Mg3Co4Ge4 (space group I4/mmm) by r²SCAN => formation energy from the elements -0.2 eV atom⁻¹
hexagonal Ba2 Bi2 Mn2 O1 (space group #194) by r²SCAN => formation energy from the elements -1.3 eV atom⁻¹
MnGa2 (space group P4/mmm) by r²SCAN => formation energy from the elements -0.2 eV atom⁻¹
orthorhombic B1 Li1 O2 (space group #26) by HSE06 => formation energy from the elements -2.4 eV atom⁻¹ [lab value: B1 Li1 O2 (P21/c): formation enthalpy -1032.2 kJ/mol (298.15 K)]
rhombohedral Br7 Ir3 Te1 (space group #160) by r2SCAN+rVV10 => formation energy from the elements -0.3 eV atom⁻¹
monoclinic ordered Rb$_{0.5}$K$_{1.5}$PdC$_2$ (space group #6) by r2SCAN+rVV10 => formation energy from the elements 0.0 eV atom⁻¹
monoclinic Cs1 Te2 V1 (space group #15) by r2SCAN+rVV10 => formation energy from the elements -0.8 eV atom⁻¹
hexagonal Ag6 Ge1 (space group #176) by r2SCAN+rVV10 => formation energy from the elements 0.1 eV atom⁻¹
C14 Ti$_2$Ni$_3$Si by PBE => formation energy from the elements -0.6 eV atom⁻¹
rhombohedral Ag1 Bi1 S2 (space group #166) by PBE => formation energy from the elements -0.2 eV atom⁻¹ [lab value: Ag1 Bi1 S2 (phase not stated): formation enthalpy -0.3073 eV/atom (298 K, EMF)]
trigonal Cl2 Pb2 Te1 (space group #164) by r2SCAN+rVV10 => formation energy from the elements -1.0 eV atom⁻¹
hexagonal O4 Si1 Ti1 (space group #181) by PBE => formation energy from the elements -2.9 eV atom⁻¹
cubic Mn1 Pt6 Zn1 (space group #225) by r²SCAN => formation energy from the elements -0.4 eV atom⁻¹
monoclinic Cs3 Fe5 O12 (space group #6) by r2SCAN+U => formation energy from the elements -1.3 eV atom⁻¹
BaFeSi2O6 (space group I4/mmm) by r2SCAN+rVV10 => formation energy from the elements -2.8 eV atom⁻¹
hexagonal Eu1 F6 La1 Rb1 (space group #190) by r²SCAN => formation energy from the elements -4.0 eV atom⁻¹